First-principles data

| Compound | System | Theory | Formation enthalpy [eV] |
|---|---|---|---|
| AlSCl | neutral S vacancy in a sheet, 36-atom cell, from the pure elements | SevenNet-0 (machine-learned potential) | 3.89 |